DFT results

AgAsBaSr (space group #216) was studied in PET-MAD-S 1.6 (machine-learned potential) (remark: without LO-TO splitting), where its top optical phonon equals 104 cm⁻¹.